Pb7S6Se in C2/m
functional: mBJ
remark: doubtful
mean electron mass: 0.22 m_e